Calculated properties

Sc2SnTe4 in C2/m | HSE06 | optical birefringence at a wavelength of 193 nm based on the HSE06 electronic structure: 0.328 | index of refraction at λ = 193 nm (HSE06): 1.37
NdAg3Te3 in R-3 | HSE06 | optical birefringence at a wavelength of 193 nm based on the HSE06 electronic structure: 0.072 | index of refraction at λ = 193 nm (HSE06): 1.60
Sr2AmZrO6 in P4/mmm | HSE06 | optical birefringence at a wavelength of 193 nm based on the HSE06 electronic structure: 0.090 | index of refraction at λ = 193 nm (HSE06): 2.42
SrMnBiF in P4/nmm | HSE06 | optical birefringence at a wavelength of 193 nm based on the HSE06 electronic structure: 0.082 | index of refraction at λ = 193 nm (HSE06): 1.28
RbLiCrO4 in P31c | HSE06 | optical birefringence at a wavelength of 193 nm based on the HSE06 electronic structure: 0.008 | index of refraction at λ = 193 nm (HSE06): 2.10
manganese chromite in Fd-3m | HSE06 | optical birefringence at a wavelength of 193 nm based on the HSE06 electronic structure: 0.000 | index of refraction at λ = 193 nm (HSE06): 2.36
monoclinic scandium oxyfluoride | HSE06 | optical birefringence at a wavelength of 193 nm based on the HSE06 electronic structure: 0.368 | index of refraction at λ = 193 nm (HSE06): 2.21
lanthanum borate in Pnma | HSE06 | optical birefringence at a wavelength of 193 nm based on the HSE06 electronic structure: 0.135 | index of refraction at λ = 193 nm (HSE06): 2.12